Computed values

RPBE on r2SCAN geometries run on ruthenium monosilicide (space group Pm-3m), Mn diffusion by exchange with a vacancy, substitutional on the Ru site, paired with a Ru vacancy, chemical potentials limited by the elemental phases or spontaneous vacancy formation, competing compounds neglected (remark: the same calculation in r2SCAN missed its lab check; an upper bound; sensitive to the numerical settings; diffusion in real samples may be far faster) finished: E_a for diffusion, equilibrium c_v, Ru-rich = 4.89 eV, E_a for diffusion, equilibrium c_v, Si-rich = 4.42 eV